Calculated properties

DFT-r2SCAN gives W3B (space group Cmcm, #63) a density of 17.62 g/cm³, an E_compound − E_competing phases of 77 meV/atom, an atomization energy per atom of 7.65 eV atom⁻¹ and a D(EF) of 0.49 per eV per atom.

DFT-r2SCAN predicts that Ni5Zn8 (space group I-43m, #217) has a formation energy per atom of -0.19 eV atom⁻¹.

G0W0 with spin-orbit coupling predicts that As2Te3 (space group P21/c, #14) has a calculated band-gap energy of 1.14 eV. When As2Te3 (P21/c) is measured, the band gap is 1.0 eV.

DFT-r2SCAN predicts that Zr4ON (space group I41md, #109) has a density of 6.81 g/cm³, an E_compound − E_competing phases of 20 meV/atom, an atomization energy per atom of 6.73 eV atom⁻¹ and a D(EF) of 0.40 per eV per atom.